{"formula": "CaTl3", "sg": "Pm-3m", "case": "(311) slab, film 5.7 angstroms in thickness", "xc": "DFT (PBEsol)", "workfunction [eV]": 3.43}
{"formula": "MgCo2B2", "sg": "I4/mmm", "xc": "GAM", "D(E) averaged from about 0.4 eV below to about 0.4 eV above EF [states/eV per atom]": 0.434}
{"formula": "Ba2HgAsBi", "sg": "Cmc21", "case": "(110) slab, film 9.2 angstroms in thickness", "xc": "DFT-LDA", "ionization potential [eV]": 2.86}
{"formula": "CrFe2Al", "sg": "P4/mmm", "case": "substitutional Ti impurity at the Cr site (TiCr), sublattice concentration 1/8", "xc": "MACE-MPA-0 (machine-learned potential)", "substitution energy [eV]": -0.99}
{"formula": "Ca6FeN5", "sg": "P63/mcm", "case": "neutral N interstitial (N_i), 24-atom simulation cell", "xc": "r2SCAN meta-GGA", "D(E) averaged from about 0.4 eV below to about 0.4 eV above EF [states/eV per atom]": 0.188, "electron spin polarization in an energy window around EF [%]": 82.76, "net spin magnetisation per cell [μ_B]": 5, "largest on-site spin moment [μ_B]": 1.971}
{"formula": "Ag2AuVSe4", "sg": "P-42m", "xc": "r2SCAN meta-GGA", "remark": "doubtful: two programs disagree under PBEsol", "volume per atom [Å³/atom]": 28.5}
{"formula": "Ta4WC5", "case": "slab model of the (100) surface, thickness ≈ 14 Å, indexed as {211} in the underlying cubic cell", "xc": "mBEEF", "D(E) averaged from about 0.2 eV below to about 0.2 eV above EF [states/eV per atom]": 0.418}
{"formula": "Y2Co3Ge", "sg": "R-3m", "xc": "r2SCAN+SOC", "D(E) averaged from about 0.4 eV below to about 0.4 eV above EF [states/eV per atom]": 1.044}